An O atom (bonded to 1 In, 1 Ga and 2 Zn; 3.61 Å from the defect) at interstitial H (charge +1; as a hydroxyl; nearest metals Ga at 2.5 Å, Ga at 2.6 Å, Ga at 2.7 Å, In at 2.8 Å and Zn at 2.8 Å) in amorphous phase of InGaZnO<sub>4</sub> (270 K/ps quench) was studied in r2SCAN (remark: such values missed their lab check; a learned potential made the glass), where its quadrupole coupling C_Q of ¹⁷O equals 2.24 MHz and its field-gradient asymmetry η equals 0.57.
An O atom (bonded to 2 Ga and 1 Zn; 2.61 Å from the defect) at interstitial H (charge +1; as a hydroxyl; nearest metals Ga at 2.3 Å, Zn at 2.4 Å, Ga at 2.5 Å, Ga at 2.9 Å and In at 3.3 Å) in amorphous In-Ga-Zn oxide (In:Ga:Zn = 2:1:2) was studied in r2SCAN (remark: such values missed their lab check; a learned potential made the glass; includes a lasting rearrangement of the glass), where its quadrupole coupling C_Q of ¹⁷O equals 5.22 MHz and its field-gradient asymmetry η equals 0.71.
An O atom (bonded to 4 In; 3.42 Å from the defect) at interstitial H (charge -1; as a hydroxyl; nearest metals Zn at 2.7 Å, In at 2.7 Å, In at 2.8 Å, Zn at 2.8 Å and In at 3.0 Å) in amorphous In-Zn-O with In:Zn = 1:1 was studied in HSE06 on r²SCAN geometries (remark: such values missed their lab check; a learned potential made the glass; it may ionize in a larger cell; metals trap two of the electrons, and in HSE06 such forms are almost never as stable as charge +1; includes a lasting rearrangement of the glass), where its quadrupole coupling C_Q of ¹⁷O equals 1.50 MHz.
Within r2SCAN, an O atom (bonded to 1 Ga and 3 Zn; 2.86 Å from the defect) at an O vacancy holding one H (charge +1; as H on metal; the missing O was bonded to 2 Ga and 1 Zn; nearest metals Ga at 1.9 Å, Zn at 1.9 Å, Ga at 2.4 Å, Ga at 2.4 Å and Ga at 3.4 Å) in amorphous In-Ga-Zn-O (In:Ga:Zn = 2:1:1) (remark: such values missed their lab check; a learned potential made the glass) is found to have a quadrupole coupling C_Q of ¹⁷O of -2.91 MHz and a field-gradient asymmetry η of 0.27.
Within r2SCAN, an O atom (bonded to 3 Ga; 2.86 Å from the defect) at an O vacancy (charge 0; the missing O was bonded to 2 Ga and 1 Zn; nearest metals Ga at 1.6 Å, Ga at 1.6 Å, Zn at 2.9 Å, Zn at 3.4 Å and Zn at 3.4 Å) in amorphous Ga-Zn-O with Ga:Zn = 1:2 (remark: such values missed their lab check; a learned potential made the glass; includes a lasting rearrangement of the glass) is found to have a quadrupole coupling C_Q of ¹⁷O of 5.08 MHz and a field-gradient asymmetry η of 0.49.
Within r2SCAN, an O atom (bonded to 2 In and 1 Ga; 3.49 Å from the defect) at an O vacancy (charge 0; the missing O was bonded to 2 In and 2 Ga; nearest metals In at 2.0 Å, In at 2.0 Å, Ga at 2.1 Å, Ga at 2.5 Å and Ga at 3.1 Å) in amorphous In-Ga-O with In:Ga = 1:5 (remark: such values missed their lab check; a learned potential made the glass) is found to have a quadrupole coupling C_Q of ¹⁷O of 5.13 MHz and a field-gradient asymmetry η of 0.37.
Within HSE06 on r²SCAN geometries, an O atom (bonded to 2 In, 1 Ga and 1 Zn; 2.53 Å from the defect) at an O vacancy holding one H (charge +1; as H on metal; the missing O was bonded to 2 In, 1 Ga and 1 Zn; nearest metals In at 2.0 Å, In at 2.2 Å, Ga at 2.3 Å, Zn at 2.9 Å and Ga at 3.3 Å) in amorphous In-Ga-Zn-O (In:Ga:Zn = 3:1:2) (remark: such values missed their lab check; a learned potential made the glass) is found to have a quadrupole coupling C_Q of ¹⁷O of -2.20 MHz.
Within HSE06 on r²SCAN geometries, an O atom (bonded to 2 In and 2 Zn at 1.93 to 2.19 Å) in amorphous In-Ga-Zn oxide (In:Ga:Zn = 1:1:4) (defect-free, quenched sample 2) (remark: such values missed their lab check; a learned potential made the glass) is found to have a quadrupole coupling C_Q of ¹⁷O of 3.25 MHz.
Within LAK on r²SCAN geometries, an O atom (bonded to 2 Ga and 2 Zn; 3.09 Å from the defect) at an O vacancy (charge 0; the missing O was bonded to 1 Ga and 3 Zn; nearest metals Zn at 1.3 Å, Zn at 1.6 Å, Zn at 1.8 Å, Ga at 2.3 Å and Zn at 3.3 Å) in amorphous Ga-Zn-O with Ga:Zn = 1:5 (remark: such values missed their lab check; a learned potential made the glass) is found to have a quadrupole coupling C_Q of ¹⁷O of 3.11 MHz.
An O atom (bonded to 1 In and 2 Ga at 1.81 to 2.35 Å) in amorphous In-Ga-Zn-O (In:Ga:Zn = 4:1:1) (defect-free, quenched sample 2) was studied in LAK on r²SCAN geometries (remark: such values missed their lab check; a learned potential made the glass), where its quadrupole coupling C_Q of ¹⁷O equals 4.32 MHz.
An O atom (bonded to 4 In at 2.14 to 2.38 Å) in amorphous In-Ga-Zn-O (In:Ga:Zn = 2:2:1) (defect-free, quenched sample 4) was studied in LAK on r²SCAN geometries (remark: such values missed their lab check; a learned potential made the glass), where its quadrupole coupling C_Q of ¹⁷O equals 1.54 MHz.
Within r2SCAN, an O atom (bonded to 2 In and 1 Ga; 2.76 Å from the defect) at an O vacancy holding one H (charge +1; as H on metal; the missing O was bonded to 2 In and 2 Ga; nearest metals Ga at 2.0 Å, In at 2.1 Å, Ga at 2.3 Å, In at 2.7 Å and Ga at 3.3 Å) in amorphous In-Ga oxide (In:Ga = 3:1) (remark: such values missed their lab check; a learned potential made the glass) is found to have a quadrupole coupling C_Q of ¹⁷O of 4.91 MHz and a field-gradient asymmetry η of 0.80.
Within LAK on r²SCAN geometries, an O atom (neighbours In at 2.12 Å (which has 4 O), In at 2.19 Å (5 O), In at 2.26 Å (4 O), In at 2.46 Å (5 O); 2.33 Å from the defect) at an O vacancy (charge 0; the missing O was bonded to 4 In; nearest metals In at 1.5 Å, In at 2.1 Å, In at 2.2 Å, In at 2.6 Å and Zn at 3.7 Å) in amorphous In-Ga-Zn-O (In:Ga:Zn = 5:1:6) (remark: such values missed their lab check; a learned potential made the glass) is found to have a quadrupole coupling C_Q of ¹⁷O of 2.98 MHz and a field-gradient asymmetry η of 0.24.
Within LAK on r²SCAN geometries, an O atom (bonded to 2 In and 1 Zn; to 2 In and 2 Zn without the defect; 3.67 Å from the defect) at interstitial H (charge -1; as H on metal; nearest metals Zn at 1.6 Å, Zn at 1.7 Å, In at 2.9 Å, In at 3.1 Å and Zn at 3.3 Å) in amorphous In-Ga-Zn-O (In:Ga:Zn = 2:1:3) (remark: such values missed their lab check; a learned potential made the glass; usually not the lowest form at this charge) is found to have a quadrupole coupling C_Q of ¹⁷O of -3.07 MHz.
An O atom (bonded to 4 Zn; 3.80 Å from the defect) at interstitial H (charge +1; as a hydroxyl; nearest metals Ga at 2.5 Å, Zn at 2.6 Å, Zn at 2.6 Å, Zn at 2.7 Å and Zn at 2.7 Å) in amorphous In-Ga-Zn-O (In:Ga:Zn = 1:3:2) was studied in HSE06 on r²SCAN geometries (remark: such values missed their lab check; a learned potential made the glass), where its quadrupole coupling C_Q of ¹⁷O equals -2.08 MHz.
Within LAK on r²SCAN geometries, an O atom (bonded to 3 In; 3.32 Å from the defect) at an O vacancy holding one H (charge -1; as H on metal; the missing O was bonded to 3 In; nearest metals In at 2.0 Å, In at 2.0 Å, In at 2.2 Å, In at 3.3 Å and In at 3.8 Å) in amorphous In-Zn oxide (In:Zn = 2:1) (remark: such values missed their lab check; a learned potential made the glass; the structure isn't a minimum in HSE06; it may ionize in a larger cell; metals trap two of the electrons, and in HSE06 such forms are almost never as stable as charge +1; includes a lasting rearrangement of the glass) is found to have a quadrupole coupling C_Q of ¹⁷O of 4.57 MHz.
An O atom (bonded to 2 Ga and 1 Zn at 1.84 to 1.93 Å) in amorphous Ga-Zn-O with Ga:Zn = 2:1 (defect-free, quenched sample 1) was studied in LAK on r²SCAN geometries (remark: such values missed their lab check; a learned potential made the glass), where its quadrupole coupling C_Q of ¹⁷O equals 5.00 MHz.
An O atom (bonded to 3 Ga; 2.99 Å from the defect) at an O vacancy holding one H (charge -1; as H on metal; the missing O was bonded to 3 Ga; nearest metals Ga at 1.5 Å, Ga at 1.7 Å, Ga at 2.2 Å, Ga at 2.9 Å and Ga at 3.4 Å) in amorphous Ga2O3 was studied in r2SCAN (remark: such values missed their lab check; a learned potential made the glass; metals trap two of the electrons, and in HSE06 such forms are almost never as stable as charge +1; includes a lasting rearrangement of the glass), where its quadrupole coupling C_Q of ¹⁷O equals 3.43 MHz and its field-gradient asymmetry η equals 0.41.
Within r²SCAN with semicore states, an O atom (bonded to 3 In and 1 Zn at 2.04 to 2.23 Å) in amorphous In-Ga-Zn-O (In:Ga:Zn = 3:2:1) (defect-free, quenched sample 1) (remark: such values missed their lab check; a learned potential made the glass) is found to have a quadrupole coupling C_Q of ¹⁷O of 1.27 MHz.
An O atom (neighbours Ga at 1.93 Å (which has 5 O), Zn at 2.01 Å (4 O), In at 2.17 Å (6 O), In at 2.28 Å (5 O); 2.52 Å from the defect) at an O vacancy holding two H (charge 0; as two H on metals; the missing O was bonded to 3 In and 1 Zn; nearest metals Zn at 2.1 Å, In at 2.2 Å, In at 2.3 Å, In at 2.5 Å and Zn at 3.1 Å) in amorphous In-Ga-Zn-O (In:Ga:Zn = 4:2:3) was studied in r2SCAN (remark: such values missed their lab check; a learned potential made the glass; the sign means little, as η is near 1), where its quadrupole coupling C_Q of ¹⁷O equals 2.11 MHz and its field-gradient asymmetry η equals 0.94.
Within LAK on r²SCAN geometries, an O atom (bonded to 2 In and 2 Zn; to 3 In and 1 Zn without the defect; 2.61 Å from the defect) at an O vacancy (charge +2; the missing O was bonded to 3 In and 1 Zn; nearest metals Zn at 2.1 Å, In at 2.5 Å, In at 2.8 Å, In at 2.9 Å and Zn at 3.2 Å) in amorphous In-Ga-Zn-O (In:Ga:Zn = 5:1:3) (remark: such values missed their lab check; a learned potential made the glass; includes a lasting rearrangement of the glass) is found to have a quadrupole coupling C_Q of ¹⁷O of 2.27 MHz.
An O atom (bonded to 2 In and 1 Zn; 3.51 Å from the defect) at interstitial H (charge +1; as a hydroxyl; nearest metals Ga at 2.3 Å, Zn at 2.4 Å, Ga at 2.5 Å, Zn at 2.7 Å and Ga at 2.9 Å) in amorphous In-Ga-Zn-O (In:Ga:Zn = 1:2:1) was studied in HSE06 on r²SCAN geometries (remark: such values missed their lab check; a learned potential made the glass), where its quadrupole coupling C_Q of ¹⁷O equals 3.42 MHz.
An O atom (bonded to 1 In, 1 Ga and 2 Zn at 1.84 to 2.15 Å) in amorphous In-Ga-Zn-O (In:Ga:Zn = 3:1:1) (defect-free, quenched sample 2) was studied in r2SCAN (remark: such values missed their lab check; a learned potential made the glass; the sign means little, as η is near 1), where its quadrupole coupling C_Q of ¹⁷O equals -2.55 MHz and its field-gradient asymmetry η equals 0.93.
Within HSE06 on r²SCAN geometries, an O atom (bonded to 3 In; to 3 In and 1 Zn without the defect; 4.00 Å from the defect) at interstitial H (charge +1; as a hydroxyl; nearest metals Ga at 2.4 Å, In at 2.6 Å, In at 2.9 Å, In at 3.1 Å and In at 3.3 Å) in amorphous In-Ga-Zn-O (In:Ga:Zn = 10:1:1) (remark: such values missed their lab check; a learned potential made the glass; includes a lasting rearrangement of the glass) is found to have a quadrupole coupling C_Q of ¹⁷O of 3.42 MHz.